How well do first-principles methods describe CoV2O4 spinel?

Density. Calculations give 5.14 g/cm³ with DFT (r2SCAN). Experiment gives 4950 kg/m³, or 4.95 g/cm³.

Net moment. Calculations give 0.143 μB/atom with DFT (r2SCAN). Experiment gives 0.171 μB (saturation moment per atom, spinel) and 0.19 μB (saturation moment per atom, spinel).